Simulation summary

compound	space group	functional	result
Al4Sb3As	R-3m	DFT-PBEsol	ΔE_f -0.04 eV/atom
HfAu4	I4/m	BEEF-vdW	ΔE_f -0.35 eV/atom
Pb₃Mg₃Se₅Te	P3m1	DFT-r2SCAN	effective mass of electrons 0.66 m_e
InAuHf	F4̄3m	DFT-HSE06	theoretical energy gap 0.61 eV